Computed values

According to r2SCAN, As on the Si site at the tetragonal MoSi2(110)/Ru(0001) coincidence interface (solute coverage 1 atom per 1.24 nm², 7:19 coincidence cell, 4.2° rotation, Ru strained 1.6% and 1.3%) (remark: this method missed its lab check; an idealized interface, with no sites tried inside the Ru; the conductor would break within itself first) has a Rice-Wang strengthening energy per solute atom (positive = strengthening, negative = embrittling), solute remaining on the MoSi2 surface of -0.43 eV and a solute effect on work of separation, ΔW_sep per unit area, solute on the MoSi2 cleavage surface of -0.06 J/m^2.
According to a mean-field microkinetic model on rev-vdW-DF2 (worse than guessing on published processes), MoSi2 thermal ALD using MoOCl4 as the first precursor and SiH3CH3 as the second, on the Mo/Si-terminated tetragonal MoSi2(110) substrate (doses: 10 Pa for 2 s then 100 Pa for 10 s, with 5 s purges) (remark: this model missed its lab check; some by-products' volatility is assumed; by-products leave only because the model's crowding weakens their binding; self-limited growth; the amount may depend on the film's assumed reach) has a net growth per cycle of molybdenum at a deposition temperature of 400 °C of 1.9 atoms/nm² and a net growth per cycle of silicon at a deposition temperature of 400 °C of 3.9 atoms/nm².
At the transition-state theory on RPBE with r²SCAN+rVV10's prefactor level, Rh adatom at a close-packed Au(100) step (remark: the same calculation in r2SCAN+rVV10 missed its lab check on barriers; the adatom is metastable, as it's lower once it enters or rearranges the surface; functionals disagree on its spin) shows a terrace hopping rate per path at 25 °C of 4.6e-06 s⁻¹, a terrace hopping rate per path at 100 °C of 0.018 s⁻¹, a terrace hopping rate per path at 250 °C of 240 s⁻¹ and a terrace hopping rate per path at 400 °C of 45000 s⁻¹.
According to RPBE//r²SCAN+rVV10, the etch step *TiI + *I → TiI2(g) (the Ti is an adatom, and takes I from the terrace) on Ti(0001) + 3.4 I nm⁻² (terrace) (1.19 nm² surface cell) (remark: not checked against measurements; its electronic state is in doubt; r2SCAN+rVV10's magnetism here may be an artefact; the open-shell product is less sure; the saddle may be that of another motion) has a maximum energy climb along the path through desorption, from any state to a later one of 3.79 eV.
At the HISS level, V_Ga close to the coherent Al0.5Ga0.5N/GaN(0001) heterointerface, Al0.5Ga0.5N strained to GaN (1.6 Å into the Al0.5Ga0.5N from interface 1, the Ga face, (0001), of GaN against Al0.5Ga0.5N, at a site bonded to 4 N, Fermi level at the VBM of GaN, against α-Ga) (remark: one site in one model; a broken-symmetry spin state; a hybrid's energy for a metal is a doubtful reference; not checked against measurements) shows a formation energy for a defect charge of +1 of 6.67 eV.
At the HSE06 (partly with r²SCAN force constants) + T-matrix and Boltzmann transport level, N incorporated on the Se sublattice in ZnSe (-1 charge state, 1 × 10²⁰ defects per cm³, at 300 K within the relaxation time approximation, excluding scattering by free carriers) (remark: the same calculation in r2SCAN missed its lab check on dopants that give free carriers; the defect's scattering is probably a little low) shows a frequency below which phonons carry 50% of the heat of 1.3 THz and a phonon MFP Λ at κ_cum/κ_L = 50% of 130 nm.
At the r²SCAN+rVV10 level, the band of the symmetric N-C stretch of CH3 bonded to N (3 modes per cell) at the reacting site after the step N-H* + Hf(NMe2)4 → N-Hf(NMe2)3* + HNMe2 on β-Si3N4(10-10) with 4.5 NH2/nm² and 4.5 NH/nm² (cell area 1.3 nm²) (remark: such values missed their lab check in r2SCAN+rVV10; the product may have lower forms) shows an ω_harm (intensity-weighted mean) of 971 cm^-1 and a harmonic frequency with H replaced by D of 837 cm^-1.
At the rev-vdW-DF2 level, WO2Cl2 adsorbed on (112)-oriented, Si-terminated tetragonal WSi2 after prior adsorption of 18.5 W atoms/nm² (surface cell area 1.24 nm²) (remark: the surface itself rearranges; an adsorbed state may be short-lived; it may split as it lands; the layer is metastable) shows a shortest adsorbate-surface W-W bond length of 2.50 Å, a nearest surface W distance from adsorbate Cl of 2.38 Å, a nearest surface W distance from adsorbate O of 1.93 Å, a longest W–Cl bond in the adsorbed species of 2.66 Å and a longest W–O bond in the adsorbed species of 1.89 Å.
According to PBEsol, the band of the symmetric Mo-O stretch of O bonded to two Hf and Mo (one mode per cell) at the reacting site after the step O-H* + O-MoO2Cl* → (O)2MoO2* + HCl (earlier: MoO2Cl2 binds at O-H and loses Cl as HCl) on hydroxylated m-HfO2(001) with 7.6 bridging OH/nm² (cell area 1.1 nm²) (remark: such values missed their lab check in r2SCAN+rVV10; the product may have lower forms) has a wave number (harmonic) of 675 cm^-1.
According to ωB97M-V//ωB97X-D3(BJ), the reactant complex of the gas-phase reaction Mo(N(CH3)2)4 + Si(OH)(NH2)3 → Mo(OSi(NH2)3)(N(CH3)2)3 + HN(CH3)2 (singlet; second reactant: a molecular model of a silanol on nitride; surface modeled: silicon nitride) (remark: not checked against measurements; spin-contaminated) has a ΔH_298 with respect to the isolated reactants of -33.3 kJ mol⁻¹.
At the r2SCAN level, an O atom (bonded to 2 Ga and 1 Zn; to 3 Ga and 1 Zn without the defect; 2.73 Å from the defect) at interstitial H (charge -1; as H on metal; nearest metals Ga at 1.6 Å, Ga at 1.6 Å, Ga at 2.9 Å, Ga at 3.0 Å and Ga at 3.3 Å) in amorphous Ga-Zn-O with Ga:Zn = 5:1 (remark: such values missed their lab check; a learned potential made the glass; usually not the lowest form at this charge) shows a ¹⁷O quadrupolar coupling constant C_Q of 3.54 MHz and a η_Q of 0.79.
At the harmonic transition-state theory on RPBE//rev-vdW-DF2 level, the reaction SiHCl3* → SiHCl2* + Cl* on Si-terminated NbSi2(10-12) precovered with 3.9 N(CH3)2 per nm² (surface cell area 1.53 nm²) (remark: the barrier may be too low, as DFT didn't follow the whole path) shows a log10(s_r) at 300 °C, with s_r the reactive sticking coefficient without blocking by the layer of -23.2.
According to r²SCAN+rVV10//rev-vdW-DF2, MoCp(CO)2(NO) adsorbed on Mo(321) precovered with 10.8 O per nm² (1.67 nm² cell) (remark: the same calculation in rev-vdW-DF2 missed its lab check on clean surfaces; it may split as it lands) has a change in adsorption energy relative to the clean surface (positive = weaker binding) of 3.44 eV.
At the optB88-vdW//rev-vdW-DF2 level, the reaction Si2H6* + F* → SiH3SiH2* + HF* on Si/Ti-terminated C54-TiSi2(131) (axes a < b < c) (remark: the same calculation in rev-vdW-DF2 missed its lab check) shows an energy barrier measured from the isolated adsorbed reactants of 2.20 eV.
At the r2SCAN level, an In atom (bonded to 6 O at 2.11 to 2.37 Å) in amorphous In-Ga-Zn-O (In:Ga:Zn = 1:3:6) (pristine, quenched model 6) (remark: such values missed their lab check, which had only other elements; a learned potential made the glass) shows a ¹¹⁵In NMR quadrupolar coupling parameter C_Q of 187 MHz and a η_Q of 0.85.
According to TASK on r²SCAN geometries, F-43m SiGe containing 3.7×10²⁰ cm⁻³ of O_Ge defects (1.56% of Ge sites) (ordered alloy, periodic array of neutral dopants, at the undoped r2SCAN lattice, site symmetry mm2, no spin-orbit coupling) (remark: not checked against measurements) has a height of the L valley above the bottom of the conduction band in the pure host of 0.541 eV and a conduction valley shift (E_L − E_c)_doped − (E_L − E_c)_undoped of 0.071 eV.
At the r²SCAN ΔSCF on r²SCAN+rVV10 geometries level, a C atom (bonded to H, 2 C and Ru; one of 9 alike) of intact adsorbed RuCp2 on p(2×2) asymmetric-dimer reconstruction of clean Ge(100) (adsorbed at a surface density of 0.78 × 10¹⁴ per cm²) (remark: its lab check passed, but had no case like this; partly dissociated, with a bond stretched by over 18%) shows a C 1s BE (vs. E_vac of the adsorbate-free surface, one-point calibration to experiment) of 289.69 eV.
According to r²SCAN+rVV10, tetragonal (P42/nmc) Hf0.5Zr0.5O2 with Al on 6.25% of the cation sites and H on 3.12% of the anion sites (stress-free, one quasi-random Hf15Zr15Al2O62H2 cell) (remark: this method missed its lab check; the tetragonal cell is distorted, and is tetragonal only on average) has an energy above the polar orthorhombic phase (Pca2_1) of 14.0 meV per formula unit.
According to ωB97M-V//ωB97X-D3(BJ), gaseous NiH(iPr-amd) (name: (N,N'-diisopropylacetamidinato)hydridonickel) (remark: not checked against measurements; spin-contaminated) has an ionisation energy (vertical) of 7.53 eV.
According to PBEsol + Kubo-Greenwood, randomly placed Y vacancies in YAl (Cmcm) (6.2 per 100 lattice sites, or 12% of the Y sites, atoms at rest, averaged over directions) (remark: even the perfect host changes shape in PBEsol, so it may not keep this structure; the lattice partly rebuilt itself on relaxing; a cell changed shape, which a film might not allow) has a ρ_res of 161 μΩ-cm and a residual electrical resistivity normalized by defect concentration of 26 μΩ cm per % of sites.
According to HISS, Cl on O's site in amorphous In-Ga oxide (In:Ga = 1:1) (remark: a learned potential made the glass; not checked against measurements; a lower hop is often missed; one hop doesn't show how mobile it is) has a standard deviation across sites of the lowest single-hop activation energy of Cl, charge +1 of 0.86 eV.
According to harmonic transition-state theory on rev-vdW-DF2, the reaction SiH3CH3* → SiH2CH3* + H* on Si-terminated TaSi2(10-12) precovered with 15.7 F per nm² (1.53 nm² cell) (remark: this method missed its lab check on clean surfaces' barriers; the surface itself rearranges; the layer rearranges into a lower form than its reference; the layer has a lower arrangement that the search missed; counts from the reactant's rearranged layer; the search may have missed a lower arrangement of the layer; may include a further rebuilding of the surface) has a log10(k_f/s⁻¹) at 200 °C of 7.4, a log10(k_f/s⁻¹) at 300 °C of 8.3 and a log10(k_f/s⁻¹) at 400 °C of 8.9.
According to LAK with a full core hole on r²SCAN geometries, an O atom (neighbours In at 2.07 Å (which has 5 O), In at 2.10 Å (6 O), In at 2.17 Å (6 O), In at 2.38 Å (6 O)) in amorphous In-Zn oxide (In:Zn = 5:1) (defect-free, quenched sample 4, 1 eV broadening, energy scale calibrated to ZnO's measured peak) (remark: not checked against measurements; a learned potential made the glass) has an oxygen K-edge photoabsorption cross section at peak 1 of 3 of 0.94 Mb, an O K-edge absorption cross section at the 2nd of 3 peaks of 0.72 Mb and a peak absorption cross section σ_peak at the oxygen K edge (3rd peak out of 3) of 0.73 Mb.
According to r2SCAN, an O atom (bonded to 1 In and 2 Ga; 3.85 Å from the defect) at an O vacancy with one H 2.0 Å away (charge -1; as H on metal; the missing O was bonded to 1 In and 2 Ga; the metals nearest to the vacant site are Ga at 1.5 Å, In at 1.6 Å, Ga at 2.3 Å, Ga at 3.3 Å and Zn at 3.6 Å) in amorphous In-Ga-Zn-O (In:Ga:Zn = 1:4:1) (remark: not checked against measurements; a learned potential made the glass; metals trap two of the electrons, and in HSE06 such forms are almost never as stable as charge +1; without the cell's charged background, about 0.2 eV higher per unit of positive charge; with the core hole its sign may differ) has an initial-state contribution to the O 1s binding energy shift from the average over O atoms in the defect-free film of 0.24 eV and an O 1s binding energy shift without final-state effects, relative to the same atom in the absence of the defect of 0.08 eV.
At the ωB97M-V/SMD//B3LYP-D4 level, the aqueous cleavage of the Si-O bond of Si(CH3)2-O in the ring Si(CH3)2O(SiH2O) (a cluster model of a low-k organosilicate) by acid hydrolysis with H3O⁺ (associative pathway, 3 additional explicit waters, etchant concentration 1 mol/L) (remark: this method missed its lab check; the change with temperature is unreliable; probably too high, as the hydronium must stay beside the bond) shows a Gibbs energy of activation at 80 °C taken as the largest increase from the reactants or any preceding minimum of 58.4 kJ mol⁻¹, a common logarithm of the transition-state theory (TST) rate per bond per second in 1 molar etchant at 80 °C of 4.2, a Gibbs energy of activation at 160 °C taken as the largest increase from the reactants or any preceding minimum of 73.6 kJ mol⁻¹ and a common logarithm of the transition-state theory (TST) rate per bond per second in 1 molar etchant at 160 °C of 4.1.
According to LC-ωPBE-D3(BJ)/SMD//B3LYP-D4, the aqueous cleavage of the Ga-O bond of Ga(OH)2(H2O)-OIn(OH)2(H2O) (a cluster model of an oxide of In, Ga, Zn or Sn, such as IGZO or ITO) by HF with H3O⁺ (3 further explicit waters, etchant at 1 mol/L, its parts already together, a path on which the metal first binds the new group) (remark: this method missed its lab check; the metal has fewer neighbors than in many solids, so may react far more easily than its film; the metal may hold too few waters; ωB97M-V's barriers on metals are below measured ones; forms with a further bridge, which can be much lower, were left out) has a Gibbs energy of activation at 25 °C taken as the largest increase from the reactants or any preceding minimum of 32.5 kJ mol⁻¹ and a common logarithm of the transition-state theory (TST) rate per bond per second with 1 molar pre-associated etchant at 25 °C of 7.1.
At the HSE06 level, Co incorporated on the Al sublattice in YAG (Y3Al5O12) (site 16a, first shell 6 × O at 1.92 Å on average, μ_i = μ_i(elemental)) (remark: a hybrid suits this metal reservoir poorly; not checked against measurements) shows a defect formation enthalpy with the Fermi energy at midgap of 4.68 eV, an energetically most favorable charge state, Fermi level halfway between VBM and CBM of -1 e, an energy of formation for net charge +1 with the electron chemical potential at the VBM of 3.59 eV and an energy of formation for net charge -1 with the electron chemical potential at the VBM of 7.82 eV.
At the harmonic transition-state theory on rev-vdW-DF2 level, the reaction Al(C2H5)(hfac)* → Al(C2H5)* + hfac* on Al/Cu-terminated η2-CuAl(001) (axes b < c < a) (hfac: hexafluoroacetylacetonate) (remark: this method missed its lab check on barriers; only an estimate, as no saddle converged; further bonds break past the saddle) shows a log10(k_f/s⁻¹) at 200 °C of -4.6, a log10(k_f/s⁻¹) at 300 °C of -1.3, a log10(k_f/s⁻¹) at 400 °C of 1.0 and a log10 of the backward rate constant in site⁻¹ s⁻¹ at 300 °C and unit coverages of 7.9.
At the transition-state theory with Eckart tunneling on ωB97M-V//ωB97X-D3(BJ) level, the vapor-phase ligand metathesis of Nb(CH3)3Cl2 with BH3 giving NbH(CH3)2Cl2 and BH2CH3 (remark: not checked against measurements; part of the path wasn't followed, so the barrier may be higher) shows a log10 P_rxn (per collision, T = 100 °C, high-pressure limit) of -7.2, a log10 P_rxn (per collision, T = 200 °C, high-pressure limit) of -6.4, a log10 P_rxn (per collision, T = 300 °C, high-pressure limit) of -5.9 and a log10 P_rxn (per collision, T = 400 °C, high-pressure limit) of -5.5.
According to harmonic transition-state theory on rev-vdW-DF2, the elementary step OCHCC(O)O* + * → CC(O)O* + HCO* on Ir(100) (remark: this method missed its lab check on barriers) has a log10(k_f/s⁻¹) at 200 °C of 1.7, a log10(k_f/s⁻¹) at 300 °C of 3.7, a log10(k_f/s⁻¹) at 400 °C of 5.1 and a log10 of the backward rate constant in site⁻¹ s⁻¹ at 300 °C and unit coverages of 4.1.
At the r2SCAN level, the 11 O atoms (those within 4 Å of the defect) at an O vacancy holding one H (charge -1; as H on metal; the missing O was bonded to 3 Zn; nearest metals Zn at 1.7 Å, Zn at 1.7 Å, Zn at 2.8 Å, Zn at 3.1 Å and In at 3.1 Å) in amorphous In-Zn-O with In:Zn = 1:2 (remark: not checked against measurements; a learned potential made the glass; it may ionize in a larger cell; metals trap two of the electrons, and in HSE06 such forms are almost never as stable as charge +1; includes a lasting rearrangement of the glass; without the cell's charged background, about 0.2 eV higher per unit of positive charge) shows a mean initial-state ΔE_B(O 1s) relative to the same atoms with no defect of -0.30 eV.
According to r2SCAN, Y incorporated on the Ni sublattice in NiAl (Pm-3m, #221) (remark: not checked against measurements; may not be converged with the cell's size) has a solution energy of Y relative to bulk Y and bulk Ni of 4.05 eV.